{"compound": "bare Ru(0001) versus amorphous TiO2 with 4.1 OH per nm²", "system": "initial uptake of tricarbonyl(1,3-cyclohexadiene)ruthenium with no inhibitor, precursor at 10 Pa", "method": "transition-state theory on optB88-vdW//r²SCAN+rVV10 (no better than guessing on published processes)", "remark": "r2SCAN+rVV10 missed its lab check on sticking probabilities; first steps on ideal surfaces, not a film's selectivity; one patch of a glass that a learned potential made; the limits are for a further step that takes 1 s or no time; this approach missed its lab check on selectivity; uptake on Ru(0001) may be too high", "lower bound on the orders of magnitude by which uptake is faster on Ru(0001) than on TiO2 at 150 °C": 3.7, "lower bound on the orders of magnitude by which uptake is faster on Ru(0001) than on TiO2 at 250 °C": 4.2, "lower bound on the orders of magnitude by which uptake is faster on Ru(0001) than on TiO2 at 350 °C": 4.5, "upper limit of log10 of the uptake rate on Ru(0001) over that on TiO2 at 150 °C": 7.0, "upper limit of log10 of the uptake rate on Ru(0001) over that on TiO2 at 250 °C": 9.4, "upper limit of log10 of the uptake rate on Ru(0001) over that on TiO2 at 350 °C": 10.7}